We ran DD-PBE0 on HSE06 geometries on the S–Mg complex (SC–MgC) in diamond (C) (charge -1, spin 1/2, about Cs symmetry, nucleus: C with 4 C at 1.47 to 1.57 Å, 2.89 Å from the atom with the most spin, mean of 2 alike) (remark: this charge is never the stable one; probably depends on the cell's size) and found that its isotropic HFCC for ¹³C is 31.9 MHz, its axial component b of the carbon-13 hyperfine tensor (A∥ = a + 2b) is 0.53 MHz and its Voronoi atomic spin population ρ is 0.007 electrons.

When the Mg–Al complex (MgSi–AlSi) in 4H-SiC (4H polytype, charge -1, spin 1, on the hexagonal site of Si and the quasi-cubic site of Si, about Cs symmetry, nucleus: C with 2 Si at 1.82 to 1.83 Å, 1 Al at 1.96 Å and 1 Mg at 2.13 Å, with the most spin) is calculated with DD-PBE0 on HSE06 geometries, the isotropic HFCC for ¹³C is 17.8 MHz, the axial component b of the carbon-13 hyperfine tensor (A∥ = a + 2b) is 24.6 MHz and the Voronoi atomic spin population ρ is 0.548 electrons.